First-principles data

According to DFT-PBE, Ba2CrNbO6 (Fm-3m) has a ρ of 6.47 g cm⁻³, an energy relative to the most stable decomposition products of 9 meV/atom and a cohesive energy of 6.08 eV/atom.
According to r²SCAN+U+rVV10, MnInGaO4 (R3m) has a ρ of 6.01 g cm⁻³ and an energy relative to the most stable decomposition products of 25 meV/atom.